| Formula | Case | Method | Remark | Shortest N–Ti bond length [Å] | Longest N–Ti bond length [Å] | Substrate–adsorbate bond distance d(N–Ti) [Å] |
|---|---|---|---|---|---|---|
| TiN(111) slab capped by a complete layer of NH in place of the next N plane | surface N atom (bonded to 3 Ti, and to Ti of the adsorbate; 0.2 Å above the adsorbate-free surface's top heavy atom) beside the adsorbed product of the step N-Ti(C5H5)(NMe2)2* + NH3 → N-Ti(C5H5)(NH2)(NMe2)* + HNMe2 (earlier: TiCp(NMe2)3 binds at N-H and loses NMe2 as HNMe2), coverage 1.08 per nm² | r2SCAN+rVV10 | an idealized termination; the product may have lower forms | 2.08 | 2.10 | 1.94 |